{"compound": "YₓBi₁₋ₓInO₃ (x = 0.5)/BaₓPb₁₋ₓTiO₃ (x = 0.5) heterostructure grown on KTaO₃(001)", "method": "a dielectric-dependent hybrid + SOC", "remark": "this method failed a lab check: barrier for electrons", "CBO (Ba₀.₅Pb₀.₅TiO₃ − Y₀.₅Bi₀.₅InO₃) [eV]": -1.50}
{"compound": "Mg0.3125Zn0.6875O/ZnO on Mg0.3125Zn0.6875O(0001)", "method": "HSE06 + SOC", "CBO (ZnO − Mg₀.₃₁₂₅Zn₀.₆₈₇₅O) [eV]": -0.455, "calculated bandgap of Mg₀.₃₁₂₅Zn₀.₆₈₇₅O [eV]": 3.15, "calculated bandgap of ZnO [eV]": 2.47}